First-principles data

According to r²SCAN, orthorhombic NaZrNi (space group Cmcm, #63) has a ΔH_f of -0.10 eV/atom. At the r²SCAN level, tetragonal DyNi₂B₂C (dysprosium nickel borocarbide) (space group I4/mmm, #139) shows a ΔH_f of -0.57 eV/atom. At the r²SCAN+rVV10 level, RbAlMo2O8 (space group P-3m1) shows a ΔH_f of -2.46 eV/atom. According to r²SCAN0, triclinic Ba₇CdAl₁₆O₃₂ (space group P1, #1) has a ΔH_f of -3.29 eV/atom. According to r²SCAN+rVV10, monoclinic Li₄CrO₅ (space group C2/c, #15) has a ΔH_f of -2.10 eV/atom. According to r²SCAN, B2 TmIr has a ΔH_f of -1.05 eV/atom. According to r²SCAN+rVV10, rhombohedral Cs₄PbCl₆ (space group R-3c, #167) has a ΔH_f of -2.11 eV/atom. According to r²SCAN, monoclinic BaTiN₂ (space group P2₁/c, #14) has a ΔH_f of -1.51 eV/atom. According to r²SCAN+rVV10, tetragonal Zn₅Te₄Se (space group I-4, #82) has a ΔH_f of -0.58 eV/atom. According to r²SCAN, BaVN2 (space group P4/nmm) has a ΔH_f of -1.16 eV/atom. According to r²SCAN, monoclinic IrNb₁₅N₂₀ (space group Cm, #8) has a ΔH_f of -1.08 eV/atom. According to r²SCAN+rVV10, alpha-SnSe (space group Pnma) has a ΔH_f of -0.48 eV/atom. In experiments on SnSe (Pnma), the formation enthalpy is -21.7 kcal/mol (298 K, hot-zone calorimetry).